{"formula": "ZrInZn2", "sg": "P4/mmm", "xc": "DFT (r2SCAN)", "intrinsic resistivity at 300 K [micro-ohm cm]": 14.8}
{"formula": "ordered AgGa2.5Al0.5", "sg": "I4/mmm", "xc": "DFT (PBEsol)", "E_f [eV atom⁻¹]": 0.04}
{"formula": "strontium hafnium selenide (SrHfSe3)", "sg": "P-1", "xc": "AM05", "remark": "doubtful: it includes the strain energy of another functional's geometry", "E_f [eV atom⁻¹]": -1.53}
{"formula": "Ca2LaTaO6", "sg": "C2/m", "xc": "r2SCAN+D3(BJ)-ATM", "conduction-band effective mass [m0]": 0.81}
{"formula": "beta-vanadium(V) oxide", "sg": "P21/m", "case": "+2.4% axial strain along [100] at fixed cross-section", "xc": "PET-MAD-S 1.6+D3(BJ) (machine-learned potential)", "strain energy [meV/atom]": 2.539, "uniaxial stress (+ tensile, − compressive) [GPa]": 2.652}
{"formula": "Zr2PdAl3", "sg": "R-3m", "xc": "DFT (r2SCAN)", "density of states within about 0.2 eV of the Fermi energy [states/eV per atom]": 0.884, "orientationally averaged unscreened plasma frequency [eV]": 3.360, "ab-plane unscreened plasma frequency [eV]": 3.082, "intraband plasma frequency ω_p (E ∥ c) [eV]": 3.855, "(ρλ)_avg over directions [10⁻¹⁶ Ω m²]": 17.20, "c-axis resistivity–mean free path product [10⁻¹⁶ Ω m²]": 11.90}
{"formula": "CrIr3", "sg": "Pm-3m", "case": "-1.5% biaxial strain in the (110) plane", "xc": "v2-sregTM", "magnetic moment [Bohr magnetons per atom]": 0.32}
{"formula": "SrNiGe2", "sg": "R-3m", "xc": "DFT (r2SCAN)", "E_f [eV atom⁻¹]": -0.54}
{"formula": "ScAl2N3", "sg": "I-4m2", "xc": "DFT (PBEsol)", "E_f [eV atom⁻¹]": -1.49}
{"formula": "NbV2In3", "sg": "C2/m", "xc": "PET-OMAD-S (machine-learned potential)", "bulk modulus B [GPa]": 135}
{"formula": "CaIrSn", "sg": "P4/nmm", "xc": "PET-OMat-S (machine-learned potential)", "elastic tensor component C44 [GPa]": 27.79, "ν (Hill average)": 0.259, "longitudinal acoustic velocity (polycrystalline average) [km/s]": 3.729, "polycrystalline shear wave velocity [km/s]": 2.127, "Debye temperature from elastic constants [K]": 245.4}
{"formula": "TlHgInCl6", "sg": "P312", "xc": "DFT (PBEsol)", "elastic tensor component C13 [GPa]": 14.30, "elastic tensor component C33 [GPa]": 17.10, "elastic tensor component C44 [GPa]": 7.59, "ν (Hill average)": 0.365, "longitudinal acoustic velocity (polycrystalline average) [km/s]": 2.438, "polycrystalline shear wave velocity [km/s]": 1.123}
{"formula": "MgCdInBi", "sg": "Pmmm", "case": "-0.8% axial strain in the [001] direction", "xc": "MACE-MPA-0 (machine-learned potential)", "remark": "doubtful: it relaxed to a cell whose proportions differ from the given one's by over 8%", "frequency of the lowest Γ-point optical mode (negative values denote imaginary frequencies) [cm-1]": 25.07}
{"formula": "wurtzite-derived Mg2SbN3", "sg": "Cmc21", "xc": "r2SCAN+SOC", "calculated band gap [eV]": 1.98}
{"formula": "Y3Au3Ag3Al2Ga", "sg": "Imm2", "case": "+3.6% axial strain along [001] at fixed cross-section", "xc": "DFT (PBEsol)", "average nearest-neighbor distance [Å]": 2.876, "shortest bond length from Ag to its first coordination sphere [Å]": 2.863, "distance from silver to the furthest atom in its first coordination sphere [Å]": 3.788}
{"formula": "Sc4GeSe2Te", "sg": "P2/m", "xc": "DFT-LDA", "volume per atom [Å^3/atom]": 20.5}
{"formula": "rubidium tetrachloromanganate(II) (Rb2MnCl4)", "sg": "I4/mmm", "xc": "r2SCAN+rVV10", "calculated band gap [eV]": 3.67}
{"formula": "AlGaN2", "sg": "R3m", "case": "-1.6% biaxial strain in the (0001) plane", "xc": "vdW-DF-C09", "volume per atom [Å^3/atom]": 10.8}
{"formula": "CdSn2Te2Se", "sg": "C2", "xc": "r2SCAN+SOC", "remark": "doubtful: it includes the strain energy of another functional's geometry", "E_f [eV atom⁻¹]": -0.34}
{"formula": "TaRuAgCu", "sg": "Pmmm", "xc": "AM05", "density of states within about 0.2 eV of the Fermi energy [states/eV per atom]": 0.728, "average Fermi velocity [10⁵ m/s]": 3.358}
{"formula": "Ti3HfCN3", "sg": "I4mm", "xc": "DFT (PBEsol)", "bulk modulus B [GPa]": 282}
{"formula": "HfTaZrSi6", "sg": "P2", "xc": "vdW-DF-cx", "remark": "doubtful: it includes the strain energy of another functional's geometry", "E_f [eV atom⁻¹]": -0.57}
{"formula": "BaZrPb2O6", "sg": "P4mm", "xc": "DFT (r2SCAN)", "remark": "doubtful: two programs disagree under PBEsol", "directional harmonic mean hole mass ⟨1/m_h*⟩⁻¹ [m0]": 0.778}
{"formula": "LiFeF6", "sg": "R-3", "case": "strained +5.4% in shear between [0001] and [11-20]", "xc": "PBEsol0", "calculated band gap [eV]": 4.84}
{"formula": "β1-Cu3Al", "sg": "Fm-3m", "xc": "PET-OMat-S (machine-learned potential)", "remark": "without LO-TO splitting", "highest-frequency Γ mode without LO–TO splitting [cm-1]": 285}
{"formula": "Li2CaOSe", "sg": "P4/mmm", "xc": "MS-PBEl", "conduction-band effective mass [m0]": 0.42}
{"formula": "In3Ga2P3As2", "sg": "Imm2", "case": "ε_biax = +1% in the (001) plane", "xc": "HISS", "calculated lowest direct bandgap [eV]": 1.591, "strain energy [meV/atom]": 1.763, "mean in-plane stress σ_∥ (positive = tensile) [GPa]": 1.156}
{"formula": "KLi2As", "sg": "Pmmn", "xc": "hybrid DFT (HSE06)", "E_f [eV atom⁻¹]": -0.68}
{"formula": "AgLi2LaP2", "sg": "P-3m1", "xc": "evGW0@r2SCAN", "calculated lowest direct bandgap [eV]": 0.703}
{"formula": "Na2K3Br5", "sg": "C2/m", "case": "on the lattice of Na2Tl3Br5", "xc": "DFT (r2SCAN)", "static dielectric constant ε_0": 6.5}
{"formula": "hcp Cd", "sg": "P63/mmc", "case": "-2.25% uniaxial strain along [11-20]", "xc": "DFT (r2SCAN)", "remark": "doubtful", "average Fermi velocity [10⁵ m/s]": 14.70}
{"formula": "ordered GaP0.6As0.4", "sg": "Cm", "xc": "MACE-MPA-0 (machine-learned potential)", "Debye temperature from elastic constants [K]": 360.4}